Simulation summary

VNbO4 [P21/c, #14], spins ferromagnetic
functional: r²SCAN
remark: doubtful: it includes the strain energy of another functional's geometry
formation energy: -2.85 eV/atom

Ti2VS4Se2 [P3m1, #156]
functional: HSE
calculated band gap: 0.00 eV

rocksalt niobium carbide [Fm-3m, #225]
functional: WC
density of states within about 0.2 eV of the Fermi level: 0.362 states/eV per atom
mean Fermi velocity: 8.154 10⁵ m/s

Ag4CuNiSn2 [Pm, #6], -3.6% biaxial strain in the (001) plane
functional: MACE-MPA-0 (machine-learned potential)
volume: 17.4 Å³/atom